Computed values

Q: What does hybrid DFT (HSE06) give for TiNiCuAl (space group No. 216) (P = 8 GPa)?
A: The lowest zone-center optical phonon frequency (negative if imaginary) is 148.5 cm^-1.

Q: What does DFT (PBEsol) give for rock-salt ZrC (space group No. 225) (uniaxial [111] strain of -1%)?
A: The lowest zone-center optical phonon frequency (negative if imaginary) is 439.4 cm^-1.

Task: estimate the DFT (r2SCAN) result for RbOsF₆ (space group No. 166).
Answer: lowest zone-center optical phonon frequency (negative if imaginary) -42.97 cm^-1

Task: estimate the Tersoff (force field) result for zinc-blende Si₀.₅Ge₀.₅ (biaxially strained by +2.4% in the (110) plane, cell otherwise fixed).
Answer: lowest zone-center optical phonon frequency (negative if imaginary) 414.1 cm^-1

Task: estimate the DFT (r2SCAN) result for In3Al2N2P3 (space group R3m) (+2.4% uniaxial strain along [1-100]).
Answer: lowest zone-center optical phonon frequency (negative if imaginary) 42.79 cm^-1

Task: estimate the DFT (LDA) result for rock-salt ScS (space group No. 225) (ε = +3.6% along [110], all other strain components zero).
Answer: lowest zone-center optical phonon frequency (negative if imaginary) 301.4 cm^-1

Task: estimate the DFT (PBEsol) result for InY₂Ag (space group No. 123).
Answer: lowest zone-center optical phonon frequency (negative if imaginary) 87.08 cm^-1

Q: What does SevenNet-0 (machine-learned potential) give for AgRu₇ (space group No. 123)?
A: The lowest zone-center optical phonon frequency (negative if imaginary) is -105.2 cm^-1.

Task: estimate the DFT (PBEsol) result for In₂AlP₂As (space group No. 119) (P = 3 GPa).
Answer: lowest zone-center optical phonon frequency (negative if imaginary) 47.13 cm^-1, isotropic average of the lattice thermal conductivity tensor at 300 K 16.29 W/(m K), 300 K lattice thermal conductivity (LTC) transverse to the c axis 18.80 W/(m K) and isotopically pure lattice thermal conductivity κ_pure at 300 K, averaged over x, y and z 16.31 W/(m K)

Q: What does PBEsol+D3(BJ) give for RbLi2P (space group R-3m)?
A: The lowest zone-center optical phonon frequency (negative if imaginary) is 65.79 cm^-1.

Q: What does DFT (PBEsol) give for In₂Al₃As₄Bi (space group No. 160)?
A: The lowest zone-center optical phonon frequency (negative if imaginary) is 27.91 cm^-1, the isotropic average of the lattice thermal conductivity tensor at 300 K is 7.890 W/(m K), the 300 K lattice thermal conductivity (LTC) transverse to the c axis is 9.858 W/(m K) and the isotopically pure lattice thermal conductivity κ_pure at 300 K, averaged over x, y and z is 7.894 W/(m K).

Q: What does PET-OMat-S (machine-learned potential) give for CoAu (space group P4/nmm)?
A: The lowest zone-center optical phonon frequency (negative if imaginary) is 57.11 cm^-1.

Task: estimate the PET-MAD-S 1.6 (machine-learned potential) result for TlSnGaF6 (space group P3).
Answer: lowest zone-center optical phonon frequency (negative if imaginary) -40.79 cm^-1

Task: estimate the MACE-MPA-0 (machine-learned potential) result for Cu₄Ag₄Ge (space group No. 139).
Answer: lowest zone-center optical phonon frequency (negative if imaginary) 61.69 cm^-1

Q: What does DFT (PBEsol) give for PtSe (space group No. 160) ((0001)-plane biaxial strain: +1%)?
A: The lowest zone-center optical phonon frequency (negative if imaginary) is 78.65 cm^-1.

Q: What does PET-OMat-S (machine-learned potential) give for BeCd₂Se₃ (space group No. 156)?
A: The lowest zone-center optical phonon frequency (negative if imaginary) is 24.66 cm^-1.

Q: What does DFT (PBEsol) give for Sr2ZnNAs (space group P21/m)?
A: The lowest zone-center optical phonon frequency (negative if imaginary) is 64.51 cm^-1.

Task: estimate the hybrid DFT (HSE06) result for LaNiBi (space group P63/mmc).
Answer: lowest zone-center optical phonon frequency (negative if imaginary) -35.24 cm^-1

Q: What does DFT (r2SCAN) give for Cd₂Al (space group No. 65)?
A: The lowest zone-center optical phonon frequency (negative if imaginary) is 48.24 cm^-1.

Task: estimate the hybrid DFT (HSE06) result for WCu2Ag (space group P4/mmm).
Answer: lowest zone-center optical phonon frequency (negative if imaginary) 78.83 cm^-1

Task: estimate the MACE-MPA-0 (machine-learned potential) result for BaPtAlSn₂ (space group No. 44) (cell parameters taken from BaPtInSn₂).
Answer: lowest zone-center optical phonon frequency (negative if imaginary) 48.34 cm^-1

Task: estimate the DFT (r2SCAN) result for Rb4LiI5 (space group R-3m).
Answer: lowest zone-center optical phonon frequency (negative if imaginary) -93.99 cm^-1, mean high-frequency relative permittivity 2.814, isotropically averaged refractive index n(λ → ∞) 1.677 and optical birefringence (extraordinary minus ordinary) 0.003

Task: estimate the r2SCAN+D3(BJ) result for SnSTe (space group P63mc) (-1% uniaxial strain along [1-100]).
Answer: lowest zone-center optical phonon frequency (negative if imaginary) 24.10 cm^-1

Task: estimate the PET-OMat-S (machine-learned potential) result for In3Al2N3P2 (space group R3m).
Answer: lowest zone-center optical phonon frequency (negative if imaginary) 35.50 cm^-1

Task: estimate the DFT (PBEsol) result for MgSeO₄ (space group No. 82).
Answer: lowest zone-center optical phonon frequency (negative if imaginary) 97.33 cm^-1, mean high-frequency relative permittivity 2.209, isotropically averaged refractive index n(λ → ∞) 1.486 and optical birefringence (extraordinary minus ordinary) 0.007

Task: estimate the SevenNet-l3i5 (machine-learned potential) result for MgBi₂O₆ (space group No. 12).
Answer: lowest zone-center optical phonon frequency (negative if imaginary) -143.4 cm^-1

Task: estimate the DFT (PBEsol) result for ScInAlN₃ (space group No. 156) (uniaxial [11̄00] strain of -0.75%).
Answer: lowest zone-center optical phonon frequency (negative if imaginary) 131.3 cm^-1, isotropic average of the lattice thermal conductivity tensor at 300 K 9.787 W/(m K), 300 K lattice thermal conductivity (LTC) transverse to the c axis 10.54 W/(m K), lattice thermal conductivity in the c direction at 300 K 8.276 W/(m K) and isotopically pure lattice thermal conductivity κ_pure at 300 K, averaged over x, y and z 9.794 W/(m K)

Task: estimate the MACE-MPA-0 (machine-learned potential) result for AuInSb (space group R-3m).
Answer: lowest zone-center optical phonon frequency (negative if imaginary) 33.54 cm^-1

Q: What does DFT (PBEsol) give for SrCaMgS3 (space group C2/c)?
A: The lowest zone-center optical phonon frequency (negative if imaginary) is -29.40 cm^-1, the mean high-frequency relative permittivity is 5.292 and the isotropically averaged refractive index n(λ → ∞) is 2.300.

Q: What does hybrid DFT (HSE06) give for Sc₃As₂ (space group No. 166)?
A: The lowest zone-center optical phonon frequency (negative if imaginary) is 99.68 cm^-1.

Q: What does PET-OMat-S (machine-learned potential) give for NbCo₂Zn (space group No. 225)?
A: The lowest zone-center optical phonon frequency (negative if imaginary) is 198.4 cm^-1.

Task: estimate the DFT (PBEsol) result for K₂YBiS₄ (space group No. 10) (uniaxial [100] strain of +1.5%).
Answer: lowest zone-center optical phonon frequency (negative if imaginary) 60.33 cm^-1